First-principles data

amorphous InGaZnO4 quenched at 3 K/ps, In atom (bonded to 6 O; 3.60 Å from the defect) at interstitial H (charge +1; as a hydroxyl; nearest metals Ga at 2.3 Å, Ga at 2.7 Å, In at 2.8 Å, Zn at 2.9 Å and In at 3.0 Å) | HSE06 on r2SCAN geometries (remark: such values missed their lab check, which had only other elements; a learned potential made the glass; includes a lasting rearrangement of the glass) | C_Q (e²qQ/h) of ¹¹⁵In 213 MHz